We ran r2SCAN+rVV10 on AlCl3 on GaN(0001) carrying F at a 3:4 ratio to the top Ga atoms (adsorbed without dissociation, 0.95/nm²) (remark: not checked against measurements; partly dissociated, with a bond stretched by over 18%; the slab has an unscreened polarization field; at best metastable, as a reacted form is lower in r2SCAN+rVV10; a bond of the surface opens) and found that its adsorption energy relative to ½ Al2Cl6 is -2.96 eV.
We ran HSE06-D3(BJ) on r2SCAN+rVV10 geometries on a single NO molecule on a pristine freestanding hexagonal SiO2 bilayer (remark: r2SCAN+rVV10 missed its lab check on the few such cases measured) and found that its adsorption energy (in its physisorption well on the way out, negative if bound) is -0.118 eV, its adsorption energy (in its physisorption well on the way in, negative if bound) is -0.093 eV and its energy change from the free gas to the well inside the opening is 0.054 eV.